First-principles data

Within r²SCAN with hybrid band edges, a-Ta₀.₇Sc₀.₃O₂.₂/GaN (remark: a learned potential made the glass) is found to have a VBO (barrier for holes) of 1.11 eV.
Within r²SCAN with HSE06 band edges, largely disordered BaHf on amorphous ZrO2 with 2 O/nm² between them (remark: a learned potential made the glass; doubtful) is found to have a barrier height ΦBp of 4.359 eV.
largely disordered Sr on top of a-HfSiO₄, with 7 interfacial O atoms per nm² was studied in r²SCAN with HSE06 band edges (remark: a learned potential made the glass; doubtful), where its barrier height ΦBp equals 5.042 eV.
single-layer PbI₂ on a TiTe₂ electrode was studied in r²SCAN+rVV10 with HSE06 band edges (remark: this method failed a lab check: a barrier's change between two contacts, against spectra), where its barrier height ΦBp equals 1.807 eV.